First-principles data

compound	symmetry	case	measured	functional	result
Zr2Ge	P4/nmm	-	-	PET-MAD-S 1.6 (machine-learned potential)	lowest optical phonon at the zone centre (negative if imaginary) 96.05 cm⁻¹
Ti2NbVO8	P2/m	-	-	MACE-MPA-0 (machine-learned potential)	lowest optical phonon at the zone centre (negative if imaginary) -85.83 cm⁻¹
C7H7NO3Se	P-1	-	-	rVV10	lowest optical phonon at the zone centre (negative if imaginary) 49.98 cm⁻¹
InRhF6	R-3	-	-	PET-MAD-S 1.6 (machine-learned potential)	lowest optical phonon at the zone centre (negative if imaginary) 148.4 cm⁻¹
Mg3InN3	P63/mmc	-	-	DFT (PBEsol)	lowest optical phonon at the zone centre (negative if imaginary) 23.24 cm⁻¹
Li4PtO4	I4/m	-	-	DFT (PBEsol)	lowest optical phonon at the zone centre (negative if imaginary) 174.9 cm⁻¹
NbNi2	I4/mmm	-	-	HSE06 hybrid DFT	lowest optical phonon at the zone centre (negative if imaginary) 176.5 cm⁻¹
Ru3Rh4Co	Amm2	-	-	SevenNet-l3i5 (machine-learned potential)	lowest optical phonon at the zone centre (negative if imaginary) 59.40 cm⁻¹
La2GdAg	I4/mmm	-	-	PET-OMat-S (machine-learned potential)	lowest optical phonon at the zone centre (negative if imaginary) 49.08 cm⁻¹
21H-SiC	P3m1	+1.5% biaxial strain in the (0001) plane	unstrained SiC (hexagonal, P63mc): refractive index = 2.62 (single crystal, at 691.1 nm, 298 K); unstrained SiC (moissanite, P63mc): size of the birefringence = 0.043 (synthetic); unstrained SiC (phase not stated): electronic permittivity = 6.7 (approximate)	r2SCAN meta-GGA	lowest optical phonon at the zone centre (negative if imaginary) 46.05 cm⁻¹; mean electronic relative permittivity 6.671; long-wavelength refractive index (mean over directions) 2.583; birefringence (extraordinary less ordinary index) 0.007
La2RuAlO6	R-3	-	-	MACE-MPA-0 (machine-learned potential)	lowest optical phonon at the zone centre (negative if imaginary) 59.48 cm⁻¹
dhcp Al	P63/mmc	+1.5% biaxial strain in the (0001) plane	-	EAM (force field)	lowest optical phonon at the zone centre (negative if imaginary) 81.87 cm⁻¹
HfNbMn3Ge4	Fmm2	-	-	MACE-MPA-0 (machine-learned potential)	lowest optical phonon at the zone centre (negative if imaginary) 86.27 cm⁻¹
ScAuPb5	P4/mmm	-	-	PET-OMAD-S (machine-learned potential)	lowest optical phonon at the zone centre (negative if imaginary) 26.57 cm⁻¹
C28H24N2O4S4	P-1	at 0.5 GPa	-	r2SCAN+D3(BJ)	lowest optical phonon at the zone centre (negative if imaginary) 48.89 cm⁻¹
NbTeSe	P-3m1	-	-	HSE06+D3(BJ)	lowest optical phonon at the zone centre (negative if imaginary) 26.28 cm⁻¹
Ti2Co3Al	R-3m	-	-	DFT (PBEsol)	lowest optical phonon at the zone centre (negative if imaginary) 43.03 cm⁻¹
AuAg4	I4/mmm	-	-	DFT (PBEsol)	lowest optical phonon at the zone centre (negative if imaginary) 57.02 cm⁻¹
MgPb4S3Se2	I4/mmm	-	-	PET-OMAD-S (machine-learned potential)	lowest optical phonon at the zone centre (negative if imaginary) -126.2 cm⁻¹
BaZrN2	I-42d	-	-	PET-MAD-S 1.6 (machine-learned potential)	lowest optical phonon at the zone centre (negative if imaginary) 102.0 cm⁻¹
CeRu2As2	I4/mmm	-	-	PET-OMat-S (machine-learned potential)	lowest optical phonon at the zone centre (negative if imaginary) 89.92 cm⁻¹
CrNi5Cu2	I4/mmm	-	-	DFT (PBEsol)	lowest optical phonon at the zone centre (negative if imaginary) 154.4 cm⁻¹
C4HClN2S2	P21/c	at 1.5 gigapascals	-	r2SCAN+D3(BJ)	lowest optical phonon at the zone centre (negative if imaginary) 38.64 cm⁻¹
sodium monouranate	Cmmm	-	-	MACE-MPA-0 (machine-learned potential)	lowest optical phonon at the zone centre (negative if imaginary) 65.30 cm⁻¹
CaRhAs	P42/mmc	-	-	SevenNet-l3i5 (machine-learned potential)	lowest optical phonon at the zone centre (negative if imaginary) -92.96 cm⁻¹
Sr3CoN3	Cmcm	-	-	MACE-MPA-0 (machine-learned potential)	lowest optical phonon at the zone centre (negative if imaginary) 78.01 cm⁻¹
MgSnN2	Cm	-	-	DFT (PBEsol)	lowest optical phonon at the zone centre (negative if imaginary) 101.2 cm⁻¹
LaMnSbO6	P312	-	-	rVV10+U	lowest optical phonon at the zone centre (negative if imaginary) 124.1 cm⁻¹
lanthanum yttrium oxide	P3m1	-	-	r2SCAN meta-GGA	lowest optical phonon at the zone centre (negative if imaginary) 117.9 cm⁻¹
V2Nb2Ge3	R-3m	-	-	MACE-MPA-0 (machine-learned potential)	lowest optical phonon at the zone centre (negative if imaginary) 49.81 cm⁻¹
C24H12B2N4S4	P-1	at 0.5 gigapascals	-	HSE06+D3(BJ)	lowest optical phonon at the zone centre (negative if imaginary) 38.59 cm⁻¹
FePtNi3	Cmcm	-	-	PET-OMat-S (machine-learned potential)	lowest optical phonon at the zone centre (negative if imaginary) 87.64 cm⁻¹